atomic N adsorbed on GaN(0001), with three Cl for every four top Ga atoms, adsorbate density 0.95 nm^-2 by r2SCAN+rVV10 (remark: the slab has an unscreened polarization field; at best metastable, as a reacted form is lower in r2SCAN+rVV10; a bond of the surface opens) => shortest bond length between an N atom of the adsorbate and an Ga atom of the surface 1.90 Å, shortest bond from adsorbed N to substrate N 1.35 Å